HfZrO$_4$ (space group Pc, no. 7), vacancy–Si defect pair ($\mathrm{V_{O}}$–$\mathrm{Si_{Hf}}$), polar orthorhombic phase, Hf and Zr in alternate (001) planes, charge +1, spin 1/2, on the O site with 2 Hf and 2 Zr at a mean 2.19 Å, about C1 symmetry, nucleus: Zr with 6 O at 2.06 to 2.27 Å, 3.4 Å from the atom with the most spin; DD-PBE0 on HSE06 geometries (remark: hardly checked against measurements for such a metal; this charge is never the stable one; much of the isotropic part may be the PAW potential's error; the isotropic part is numerically unsure by about 3 MHz; the orbital term is left out, and may be large; the isotropic part lacks core polarization); isotropic hyperfine parameter a for zirconium-91 -1.29 MHz
monoclinic ZrO$_2$ (space group P2$_1$/c, no. 14), Sc–Ga defect pair ($\mathrm{Sc_{Zr}}$–$\mathrm{Ga_{Zr}}$), charge -1, spin 1/2, about C1 symmetry, nucleus: Zr with 7 O at 2.05 to 2.27 Å, 3.68 Å from the atom with the most spin; DD-PBE0 on HSE06 geometries (remark: this charge is never the stable one; the isotropic part is numerically unsure by about 3 MHz; the isotropic part lacks core polarization); isotropic hyperfine parameter a for zirconium-91 0.68 MHz